At the r2SCAN meta-GGA level, HfZrAuC (R3m) shows a μ_0M of 0.14 T and a spin polarization at the Fermi level of -46 %.
At the r2SCAN meta-GGA level, Ir6FeTi5 (Immm) shows a μ_0M of 0.13 T and a spin polarization at the Fermi level of -4 %.